Compound, Space group, Method, Lowest optical phonon frequency at Γ (imaginary shown as negative) [cm^-1]
GeLi₂MoN₄, "I4̄, tetragonal", PET-OMAD-S (machine-learned potential), 240.2